| compound | space group | system | functional | result |
|---|---|---|---|---|
| Al2SSeTe | P1, triclinic | P1 configuration, 52% heteroatomic pairs | HSE06 | median energy of optical transitions 6.373 eV |
| KCN | R3m, rhombohedral | under 20 GPa | HSE06 | CBM effective mass 0.61 m_0 |
| Fe7Ni | Pmmm | -1.5% biaxial strain in the (001) plane | LDA | magnetization M 2.16 Bohr magnetons per atom |
| W2Cr3N5 | P-6m2 | - | GGA-PBEsol | N(E) within ~0.2 eV of EF 0.763 states/eV per atom |